Simulation summary

We ran HSE06 on r2SCAN geometries on Ge dopant on the Si lattice site at the Shockley partial with 90° between its line and Burgers vector in silicon (Si) [Fd-3m, No. 227] (Burgers vector 1/6⟨112⟩, line along ⟨110⟩, glide plane (111), core structure: glide set, with the single-period reconstruction, one defect per 15.4 Å of line) (remark: not checked against measurements) and found that its most stable charge state at the dislocation core with the Fermi level at mid-gap is 0.00 e and its most stable charge state in the bulk with the Fermi level at mid-gap is 0.00 e.

We ran r2SCAN with a full core hole on an O atom (neighbours Zn at 1.95 Å (which has 4 O), Zn at 1.95 Å (4 O), Zn at 1.98 Å (4 O), Zn at 2.06 Å (5 O)) in amorphous Ga-Zn oxide (Ga:Zn = 1:5) (defect-free, quenched sample 2, 1 eV broadening, energy scale calibrated to ZnO's measured peak) (remark: not checked against measurements; a learned potential made the glass) and found that its O K-edge absorption cross section at the 1st of 3 peaks is 0.94 Mb, its σ_abs at O K-edge peak 2 of 3 is 1.05 Mb and its O K-edge XANES peak cross-section (peak 3 of 3) is 0.56 Mb.

We ran RPBE//r2SCAN+rVV10 on the reaction H2O(g) → O(surface) + H2(g) on Ir(111) surface carrying 23.6 adsorbed oxygen atoms per nm², with no termination before adsorption (in-plane supercell area: 0.76 nm2) (remark: r2SCAN+rVV10 missed its lab check; a rebuilt layer, which a real surface needn't reach; r2SCAN+rVV10's magnetism here may be an artefact) and found that its mean differential reaction energy over the range from zero to this coverage is 1.73 eV.

We ran r2SCAN+rVV10 on rock-salt MgO co-substituted with 1 B at Mg sites and 1 N at O sites in 16 formula units (most stable of the configurations tested, unstressed, monoclinic Cm) (remark: not checked against measurements) and found that its mean Mg–X distance (X = bonded atom) is 2.091 Å, its minimum bond length around Mg is 1.956 Å, its effective coordination number of Mg is 5.7, its maximum atomic displacement of Mg relative to its ideal position is 0.17 Å, its mean B–X distance (X = bonded atom) is 1.447 Å and its minimum bond length around B is 1.411 Å.

When Ta(CH3)2(NH)Cl(ads) → Ta(CH3)(NH)Cl(ads) + CH3(ads) on ε-TaN(10-11) (N termination) is calculated with r2SCAN+rVV10//rev-vdW-DF2 (remark: this method puts whole depositions too far uphill), the reaction energy for separately adsorbed reactants and products is -0.63 eV.

When a bilayer of MoSSe (S-Mo-Se from the bottom) on MoSSe (Se-Mo-S from the bottom) sliding from AbA BcB to AbA CaC stacking (2 GPa pressure applied perpendicular to the layers, first letter is the lowest site, anion sites in capitals) is calculated with optB86b-vdW (remark: not checked against measurements), the lattice constant (fixed at the monolayer value) is 3.225 Å, the change in the electrostatic potential step (top vacuum minus bottom vacuum) is 204.0 mV, the switchable 2D polarization (half the absolute change in out-of-plane dipole moment per unit area) is 0.903 pC/m, the single-layer 2D elastic constant C11 is 127.1 N/m and the single-layer 2D elastic constant C12 is 28.4 N/m.

We ran r2SCAN on HSE06 geometries on the Hf-Zr pair (HfSi–ZrSi) in α-quartz silica [P3221, No. 154] (charge -1, spin 1/2, about C1 symmetry, nucleus: O with 1 Si at 1.59 Å and 1 Zr at 1.97 Å, 1.97 Å from the atom with the most spin) (remark: a lower, rearranged state exists; in a test radical the isotropic part was over 25% off the all-electron value) and found that its isotropic ¹⁷O hyperfine constant A_iso is -11.7 MHz and its anisotropic part b of the ¹⁷O hyperfine interaction (A∥ = a_iso + 2b) is -2.30 MHz.

When an O atom (neighbours In at 2.09 Å (which has 5 O), In at 2.18 Å (6 O), In at 2.22 Å (6 O), In at 2.27 Å (6 O)) in amorphous In2O3 (defect-free, quenched sample 7, 1 eV broadening, energy scale calibrated to ZnO's measured peak) is calculated with r2SCAN with a full core hole (remark: not checked against measurements; a learned potential made the glass), the O K-edge absorption cross section at the 1st of 3 peaks is 1.17 Mb, the σ_abs at O K-edge peak 2 of 3 is 0.84 Mb and the O K-edge XANES peak cross-section (peak 3 of 3) is 0.87 Mb.